When LiVSe3 (lithium vanadium selenide) in Cm is calculated with BEEF-vdW, the shear sound speed (polycrystalline) is 1.324 km/s and the Debye temperature from elastic constants is 145.3 K.
When Cd4Zn2Se3STe2 in C2 is calculated with PET-OMAD-S+D3(BJ) (machine-learned potential), the shear sound speed (polycrystalline) is 1.522 km/s and the Debye temperature from elastic constants is 172.0 K.
We ran DFT-PBEsol on GdSiO in C2/m and found that its shear sound speed (polycrystalline) is 3.197 km/s and its Debye temperature from elastic constants is 408.0 K.
We ran Stillinger-Weber (force field) on Cd4Zn2SeS3Te2 in C2 and found that its shear sound speed (polycrystalline) is 2.238 km/s and its Debye temperature from elastic constants is 250.6 K.
We ran DFT-PBEsol on FrIrF6 (francium iridium fluoride) in R-3 and found that its shear sound speed (polycrystalline) is 0.883 km/s and its Debye temperature from elastic constants is 109.9 K.
When AlCu3 in Pmmm is calculated with DFT-PBEsol, the shear sound speed (polycrystalline) is 2.459 km/s and the Debye temperature from elastic constants is 359.3 K.
When LaNi2PN in Cmcm is calculated with DFT-PBEsol, the shear sound speed (polycrystalline) is 3.511 km/s and the Debye temperature from elastic constants is 490.4 K.
When Sr2ZnPbTe4 (strontium zinc lead telluride) in P2/m is calculated with DFT-PBEsol, the shear sound speed (polycrystalline) is 1.510 km/s and the Debye temperature from elastic constants is 158.7 K.
We ran DFT-PBEsol on Cs2AuCl in Cmcm and found that its shear sound speed (polycrystalline) is 1.110 km/s and its Debye temperature from elastic constants is 107.8 K.
We ran DFT-PBEsol on La2Al2SeS3 in Pm and found that its shear sound speed (polycrystalline) is 2.962 km/s and its Debye temperature from elastic constants is 352.2 K.
We ran DFT-PBEsol on CsNaK2I4 (cesium sodium potassium iodide) in P2/m and found that its shear sound speed (polycrystalline) is 1.280 km/s and its Debye temperature from elastic constants is 120.6 K.
When ordered PdAl0.25Ga0.75 in Im-3m is calculated with MACE-MPA-0 (machine-learned potential), the shear sound speed (polycrystalline) is 1.381 km/s and the Debye temperature from elastic constants is 190.7 K.